First-principles data

Task: estimate the r2SCAN+D3(BJ) result for monoclinic C₆H₉N₃S₂ (space group P2₁, monoclinic) (at p = 1 GPa).
Answer: hole eff. mass (directional harmonic avg.) 3.330 m_e

Task: estimate the PBEsol result for monoclinic dizinc pyrophosphate (space group P2₁/c, monoclinic).
Answer: hole eff. mass (directional harmonic avg.) 1.431 m_e

Task: estimate the rVV10 result for C3HClTe3 (space group P21/c) (at 2 GPa).
Answer: hole eff. mass (directional harmonic avg.) 1.077 m_e

Q: What does r2SCAN give for LiLa2NbO6 (space group P21/c) (+0.5% uniaxial strain along [001]) (remark: doubtful)?
A: The hole eff. mass (directional harmonic avg.) is 2.442 m_e.

Task: estimate the MS-PBEl result for orthorhombic C₂N₂Te₃ (space group Pnma, orthorhombic) (remark: doubtful).
Answer: hole eff. mass (directional harmonic avg.) 0.859 m_e

Task: estimate the PBEsol result for trigonal BeGeNa₂P₂ (space group P3m1, trigonal).
Answer: hole eff. mass (directional harmonic avg.) 0.663 m_e, Hill-averaged shear modulus GH 24.77 GPa, polycrystalline Young's modulus (Hill) 63.20 GPa, C11 138.7 GPa and C12 32.85 GPa

Q: What does HSE06 give for orthorhombic strontium tin oxide (space group Imma, orthorhombic) (+3.6% strain along the [010] axis, no transverse cell relaxation) (remark: doubtful)?
A: The hole eff. mass (directional harmonic avg.) is 1.649 m_e.

Task: estimate the r2SCAN+D3(BJ) result for monoclinic C₁₂H₈AgN₅O₃ (space group C2, monoclinic) (at p = 1 GPa) (remark: doubtful).
Answer: hole eff. mass (directional harmonic avg.) 3.975 m_e

Task: estimate the LDA result for tetragonal Ag₂MgSe₄Zr (space group I4̄, tetragonal).
Answer: hole eff. mass (directional harmonic avg.) 1.045 m_e

Q: What does r2SCAN give for orthorhombic Mg₃O₈P₂ (space group Cmce, orthorhombic) ((001)-plane biaxial strain: -1%) (remark: doubtful)?
A: The hole eff. mass (directional harmonic avg.) is 2.530 m_e.

Task: estimate the r2SCAN result for orthorhombic Cs₂PbTe₂ (space group Ibam, orthorhombic) (remark: doubtful).
Answer: hole eff. mass (directional harmonic avg.) 1.054 m_e

Q: What does r2SCAN+D3(BJ) give for monoclinic SSe₃SnZr (space group P2₁/m, monoclinic)?
A: The hole eff. mass (directional harmonic avg.) is 0.713 m_e.

Q: What does r2SCAN give for thiourea phase V (thiocarbamide) (+1.2% axial strain in the [001] direction)?
A: The hole eff. mass (directional harmonic avg.) is 1.487 m_e.

Q: What does r2SCAN give for monoclinic GeHfN₂O (space group Cc, monoclinic) (remark: doubtful)?
A: The hole eff. mass (directional harmonic avg.) is 2.992 m_e.

Task: estimate the PBEsol+D3(BJ) result for triclinic C₄H₁₂F₄O₂Se₂Sn₂ (space group P1̄, triclinic) (-1.2% axial strain in the [100] direction) (remark: doubtful: the cell may not be fully relaxed).
Answer: hole eff. mass (directional harmonic avg.) 2.551 m_e

Task: estimate the GAM result for chalcopyrite zinc germanium diphosphide ((110)-plane biaxial strain: -1%).
Answer: hole eff. mass (directional harmonic avg.) 0.266 m_e, elastic strain energy 2.398 meV atom⁻¹ and mean in-plane normal stress in the tension-positive convention -1.778 GPa
Measurements on unstrained ZnGeP2 (I-42d) find a hole mass of 0.5 m_e (260 to 430 K, transport).

Q: What does vdW-DF give for Zn3SSeTe (space group Imm2) (-1.5% uniaxial strain along [010])?
A: The hole eff. mass (directional harmonic avg.) is 0.272 m_e.

Q: What does r2SCAN give for triclinic C₇H₆ClNO₂ (space group P1̄, triclinic) (at p = 6 GPa)?
A: The hole eff. mass (directional harmonic avg.) is 2.874 m_e.

Task: estimate the PBEsol result for monoclinic ordered Mg₀.₅Zn₀.₅O (space group C2/m, monoclinic) (biaxially strained by +3% in the (001) plane, cell otherwise fixed).
Answer: hole eff. mass (directional harmonic avg.) 1.032 m_e, elastic strain energy 20.03 meV atom⁻¹ and mean in-plane normal stress in the tension-positive convention 10.86 GPa

Q: What does HSE06+D3(BJ) give for triclinic C₄H₄TlI₃N₂ (space group P1̄, triclinic) (at p = 2 GPa) (remark: doubtful)?
A: The hole eff. mass (directional harmonic avg.) is 3.388 m_e.

Task: estimate the MGGAC result for trigonal ordered NaTaSe₁.₅S₀.₅ (space group P3m1, trigonal) ((0001)-plane biaxial strain: -2%) (remark: doubtful).
Answer: hole eff. mass (directional harmonic avg.) 0.536 m_e

Task: estimate the r2SCAN+D3(BJ) result for Zn4SbP3Cl4 (space group Cm).
Answer: hole eff. mass (directional harmonic avg.) 0.436 m_e

Q: What does r2SCAN give for MgC2 (space group P42/mnm)?
A: The hole eff. mass (directional harmonic avg.) is 1.412 m_e.

Task: estimate the HSE06+D3 result for C8H12N4 (space group P-1) (-2.4% uniaxial strain along [001]) (remark: doubtful).
Answer: hole eff. mass (directional harmonic avg.) 8.253 m_e

Task: estimate the r2SCAN+D4 result for monoclinic ordered Mg₀.₂₅Zn₀.₇₅Se (space group Cm, monoclinic).
Answer: hole eff. mass (directional harmonic avg.) 0.404 m_e

Task: estimate the TASK result for NaBaZnBi (space group F-43m).
Answer: hole eff. mass (directional harmonic avg.) 0.401 m_e

Task: estimate the r2SCAN result for orthorhombic ordered CdPbSSe₀.₅Te₀.₅ (space group Amm2, orthorhombic) (same cell size and shape as Cd₂Hg₂S₂SeTe).
Answer: hole eff. mass (directional harmonic avg.) 0.410 m_e

Q: What does WC give for Cu2CdSiSe4 (space group I-42m)?
A: The hole eff. mass (directional harmonic avg.) is 0.146 m_e.

Task: estimate the GLLB-SC result for trigonal MgSe₂Te₄Zn₅ (space group P3m1, trigonal).
Answer: hole eff. mass (directional harmonic avg.) 0.322 m_e

Q: What does PBEsol give for 8H-SiC (space group P63mc) (-2.4% biaxial strain in the (11-20) plane, other dimensions held)?
A: The hole eff. mass (directional harmonic avg.) is 0.595 m_e, the elastic strain energy is 23.96 meV atom⁻¹ and the mean in-plane normal stress in the tension-positive convention is -15.16 GPa.
In experiments on unstrained SiC (4H, P63mc), the hole mass is 1 m_e (300 K).

Q: What does r2SCAN give for monoclinic Ca₂Se₄Si (space group P2₁/m, monoclinic) (same cell size and shape as Ca₂SiS₄)?
A: The hole eff. mass (directional harmonic avg.) is 0.452 m_e.

Q: What does r2SCAN give for orthorhombic Ge₂MnSSe₂ (space group Imm2, orthorhombic) (remark: doubtful: the gap is so narrow that the bands may be inverted)?
A: The hole eff. mass (directional harmonic avg.) is 0.113 m_e.